First-principles data

When TlBi (Pm-3m) (at 1 GPa) is calculated with RPBE, the computed energy gap is 0.0 eV.